Computed values

We ran optB88-vdW//rev-vdW-DF2 on Hf(HCl)(NH2)CpCl adsorbed on Hf/N-terminated HfN(100) (remark: the same calculation in rev-vdW-DF2 missed its lab check; some starts fell apart, so it may be short-lived) and found that its E_form (ref. Hf(s), CH4(g), HCl(g), NH3(g), H2(g)) is -0.01 eV.
We ran HISS on interstitial H in the SiO2/Si(111) interface region (depth 0.8 Å in amorphous SiO2 measured from interface 2, 1 O bonds in the +1 charge state, 1 Si bonds in the -1 charge state, EF at VBM(Si), chemical potential from isolated H2) (remark: one site in one model; its rebonding leaves an atom further out short of a bond; not checked against measurements) and found that its formation energy for a defect charge of 0 is 1.38 eV.
When O(ads) on Rh(211) predosed with C to 5.6 atoms per nm² (supercell area of 1.07 nm²) is calculated with r²SCAN+rVV10//rev-vdW-DF2 (remark: the same calculation in rev-vdW-DF2 missed its lab check on clean surfaces; the surface itself rearranges; the layer has a lower arrangement that the search missed; the slab's lower magnetic state isn't used), the formation energy relative to H2O(g) and H2(g) is 0.16 eV and the ΔE_ads relative to the clean surface (positive = weaker adsorption) is 0.05 eV.
We ran r²SCAN+rVV10//rev-vdW-DF2 on CH2 adsorbed on CO-precovered Ru(0001) with 9.8 CO per nm² (supercell area of 1.02 nm²) (remark: the same calculation in rev-vdW-DF2 missed its lab check on clean surfaces) and found that its formation energy relative to CH4(g) and H2(g) is 0.63 eV and its ΔE_ads relative to the clean surface (positive = weaker adsorption) is 0.26 eV.